| Crystal | Symmetry | Case | Method | Remark | Result |
|---|---|---|---|---|---|
| polar orthorhombic HfO2 | Pca2_1, No. 29 | complex formed by an O vacancy and a Hf vacancy (V_O–V_Hf), charge -1, spin 1/2, on the O site with 3 Hf at a mean 2.10 Å, about C1 symmetry, nucleus: O with 3 Hf at 2.09 to 2.10 Å, 2.71 Å from the atom with the most spin | HSE06 | this charge is never the stable one; the electron may be partly the host's own | isotropic part of the ¹⁷O hyperfine tensor -5.32 MHz; ¹⁷O axial hyperfine parameter b with A∥ = a + 2b -3.60 MHz; quadrupolar coupling constant χ of oxygen-17 1.39 MHz; quadrupolar asymmetry parameter ηQ 0.55; atomic spin population (Voronoi partitioning) 0.019 electrons; local s-channel spin population (PAW-sphere projection) 0.001 electrons |
| amorphous InGaZnO4 generated with a cooling rate of 3 K/ps | - | O atom (bonded to 4 In; to 4 In and 1 Zn without the defect; 2.67 Å from the defect) at an O vacancy (charge 0; the missing O was bonded to 2 In and 1 Ga; nearest metals Ga at 1.6 Å, In at 1.8 Å, In at 2.4 Å, Ga at 3.3 Å and Zn at 3.4 Å) | HSE06 on r2SCAN geometries | such values missed their lab check; a learned potential made the glass | ¹⁷O C_Q -3.01 MHz |
| bare Ru(0001) | - | reaction Hf(NMe2)4 → C8H23HfN4* + H* (by C-H scission; Hf(NMe2)4 = tetrakis(dimethylamido)hafnium) at a full inhibitor layer of thiophene (bound by thiophene → C4H4S*; 2.5 per nm²), less one molecule per cell,, 1.57 nm² cell, gas at 10 Pa | transition-state theory on r2SCAN+rVV10 | not checked against measurements; assumes that the H is carried off; with estimated vibrations | common logarithm of the net per-site reaction rate in s⁻¹ at 150 °C, competition from other reactions ignored 4.1; common logarithm of the net per-site reaction rate in s⁻¹ at 250 °C, competition from other reactions ignored 4.1; common logarithm of the net per-site reaction rate in s⁻¹ at 350 °C, competition from other reactions ignored 3.9 |
| wurtzite-type GaN with indium substituted on 50% of the cation sites | - | 0 GPa, Ga24In24N48 quasirandom supercell, single configuration | r²SCAN | not checked against measurements | longitudinal acoustic velocity along c (open circuit) 6.76 km/s |
| 4H-CSi | P6_3mc, No. 186 | interstitial W (W_i) | DD-RSH-CAM | a lower state may be missing; this method missed its lab check | lower limit of the stable charge states 0.00 e |
| thermal atomic layer deposition of rhodium on Rh(111) from alternating pulses of RhCl3 and AlH3(N(CH3)3) | - | doses: 10 Pa for 2 s then 100 Pa for 10 s, with 5 s purges | a mean-field microkinetic model on rev-vdW-DF2 (worse than guessing on published processes) | this model missed its lab check; some by-products' volatility is assumed; saturation is unsure, as dense layers rebuild the surface; by-products leave only because the model's crowding weakens their binding; growth, with solid C favoured; the co-reactant alone keeps depositing its own metal; growth may be false, as a reactant would probably just condense | net Rh gain per ALD cycle at a substrate temperature of 100 °C 2.3 atoms/nm² |
| surface-fluorinated bixbyite In2O3(111) (F coverage: 3.4 atoms/nm²) | - | ligand transfer F* + SOCl2 → Cl* + SOFCl, which hands Cl to a top In atom (originally bonded to 3 O and 3 F), simulation cell with a 1.78 nm² cross-section parallel to the surface | r2SCAN+rVV10 | - | qTS(In) of the reacting atom (Bader) 1.96 e; qTS(F) of the reacting atom (Bader) -0.65 e; qTS(S) of the reacting atom (Bader) 1.98 e; qTS(Cl) of the reacting atom (Bader) -0.54 e |
| displacement of 2 H2O from [Co(H2O)6]²⁺(aq) by C2H7NO(aq) to form [Co(C2H7NO)(H2O)4]²⁺(aq) | - | ligand, in any protonation state: ethanolamine | ωB97M-V/C-PCM//B3LYP-D4 with no outer waters | the same calculation in ωB97M-V/SMD missed its lab check | log10 of the stability constant at 25 °C 7.7 |
| MoO(OH)F2* + H* -> MoOF2* + H2O* on Mo (110) | - | - | rev-vdW-DF2 | this method missed its lab check; the saddle is only one stage's, and another may be higher; DFT didn't follow the whole path | activation barrier with respect to the separately adsorbed reactants 1.74 eV |
| the gas-phase dissociative ionization e⁻ + GeMe2Et → GeMeEt⁺ + CH3 + 2 e⁻ | - | - | CCSD(T)//ωB97X-D3(BJ) | not checked against measurements | reaction threshold energy from thermochemistry at 0 K 9.88 eV |
| elementary step CH3C(CH)NCHCHNC(CH3)CH3* → CH3C(CH)NCHCHNC(CH2)CH3* + H* at the Al/Ni-terminated (110) surface of NiAl | - | - | r2SCAN+rVV10//rev-vdW-DF2 | the same calculation in rev-vdW-DF2 missed its lab check | activation energy (Ea) relative to the adsorbed reactant state 0.85 eV |
| IrAl | Pm-3m | free-standing 1.47 nm diameter [100] nanowire, 38 atoms per repeat, as Al19Ir19 | PBEsol on rescaled r2SCAN geometries | - | density of states at the Fermi level 0.363 states/(eV atom) |
| zinc-blende GaP | F-43m | interstitial Al, with the pure elements as reservoirs | HSE06 | a lower state may be missing; the guest may have taken a host atom's site; not checked against measurements | E_form (EF at midgap) 3.04 eV; equilibrium charge state for a mid-gap Fermi level 1 e; defect formation energy at the valence band maximum (q = +1) 1.92 eV |
| S substituting for Mo at the coincidence interface of tetragonal MoSi2(110) with N-terminated wurtzite AlN(000-1) | - | areal solute density 1/0.71 nm⁻², commensurate 4:9 surface cells, θ = 0.1°, ε(AlN) = -2.8%, -3.1% | PBEsol | the same calculation in r2SCAN missed its lab check; an idealized interface, with no sites tried inside the AlN; the conductor would break within itself first; the fracture surfaces are metastable | Rice-Wang change in work of separation per solute atom, solute on the MoSi2 fracture surface (negative if embrittling) -4.01 eV |
| non-crystalline SiC hydrogenated to 42 at.% H (cell formula Si40C44H60) | - | reaction Si-H + H2O → Si-OH + H2 of one molecule with one Si-H bond, at one 1.49 Å bond picked for a low transition state, with the attacked Si bonded to H at 1.49, C at 1.85, C at 1.93 and C at 1.97 Å, and the leaving H to 1 Si, with the molecule beside it, before it reacts | r2SCAN+rVV10 | the glass is a bond-switching model | d(Si–H) between the attacked and leaving atoms 1.50 Å; distance of the molecule's oxygen atom from the attacked silicon atom 3.19 Å; O(molecule)–H(transferred) distance 0.97 Å; distance between the leaving H and the transferred H 3.00 Å |
| HfO2, tetragonal, S.G. P42/nmc, cation sites 12.5% Al and 12.5% Ta | - | 0 GPa, Hf24Al4Ta4O64 quasirandom supercell, single configuration | r2SCAN+rVV10 | the tetragonal cell is distorted, and is tetragonal only on average | effective coordination number around Al 4.5; mean bond length of aluminum atoms 1.856 Å; effective coordination number around Hf 6.3; mean bond length of hafnium atoms 2.109 Å; effective coordination number around Ta 6.0; mean bond length of tantalum atoms 2.012 Å |
| aqueous reaction SiF-NH + H2O (Si–N cleavage, assisted by H3PO4) at a corner of the Si3N4 model cage Si4(NH)6 with H termination of the other corners | - | 1 M etchant, 3 more waters treated explicitly, associative channel | LC-ωPBE-D3(BJ)/SMD//B3LYP-D4 | this method missed its lab check | Gibbs energy ΔG of the post-reactive complex relative to the reactants at infinite separation (25 °C) -125.1 kJ/mol |
| gaseous Cl2 | - | name: chlorine | r2SCAN-D4//ωB97X-D3(BJ) | - | adiabatic ionization energy 11.21 eV |
| zinc blende TeZn | - | interstitial O (O_i) | HSE06 | a lower state may be missing; spin-orbit coupling matters here, and is left out; this method missed its lab check | (0/2-) CTL above the VBM 1.29 eV; (0/2-) CTL below the CBM 1.03 eV |
| CNH2* → NH2* + C* on Si-terminated CoSi2(111) | - | - | optB88-vdW//rev-vdW-DF2 | not checked against measurements; the surface itself rearranges | ΔEr (each adsorbed species calculated separately) 0.33 eV |
| 2H-MoTe2 | P6_3/mmc, No. 194 | In dopant on a Mo site (In_Mo), chemical potentials referenced to the elemental phases | r2SCAN+rVV10 with HSE06 band edges | not checked against measurements | E_form (EF at midgap) 2.99 eV; equilibrium charge state for a mid-gap Fermi level -1 e |
| HfOs2 Laves phase | - | after r2SCAN structural relaxation | r2SCAN with spin–orbit coupling + Boltzmann transport with a constant mean free path | the same calculation in r2SCAN missed its lab check | 295 K ordinary Hall coeff. (low field, B along a, − for electrons, + for holes) -2.78 ×10⁻¹⁰ m³/C; 295 K low-field ordinary Hall coefficient (B along c, electrons negative, holes positive) -3.29 ×10⁻¹⁰ m³/C; directional mean of the ordinary Hall coefficient for ωcτ ≪ 1 at 295 K (RH < 0 for electrons) -2.95 ×10⁻¹⁰ m³/C |
| gas-phase dissociation RuCp(allyl)⁺ → RuCp + allyl⁺ | - | - | ωB97M-V//ωB97X-D3(BJ) | not checked against measurements | dissociation energy at 0 K 5.09 eV |
| bare Cu(100) | - | etch step CHF3(g) → CHF2 (on 1 Cu) + F (on 3 Cu) (CHF3 breaking its C-F bond), 1.01 nm² cell | transition-state theory on rev-vdW-DF2//r2SCAN+rVV10 | not checked against measurements | lg(r/s⁻¹) per free surface site at 25 °C, starting from the gas at a pressure of 1 Torr -20.2; lg(r/s⁻¹) per free surface site at 250 °C, starting from the gas at a pressure of 1 Torr -10.0; lg(r/s⁻¹) per free surface site at 600 °C, starting from the gas at a pressure of 1 Torr -4.2; log10(k/s⁻¹) from the adsorbed state at 25 °C -11.7 |